- Ge1 Hf1 N4 Sn2 in Cm, no. 8, applied [100]–[010] shear of +2.4%: PBE mean distance to the closest neighbouring atom 1.998 Å, min. Sn–1NN distance 2.233 Å, longest Sn–X distance (X = first-shell neighbor) 2.304 Å